Computed values

When InB$_4$PSbAs$_3$ (P1) is calculated with QSGW, the theoretical band gap is 1.58 eV.